First-principles data

According to MGGAC, NbIrGa5 (P4/mmm, No. 123) has a N(E) within ~0.2 eV of EF of 0.461 states/eV per atom. At the DFT-LDA level, CoNiSi (P63/mmc, No. 194) (remark: doubtful: the average over energy may be far from the value at the Fermi level itself, and can even change the other way) shows a N(E) within ~0.2 eV of EF of 0.722 states/eV per atom.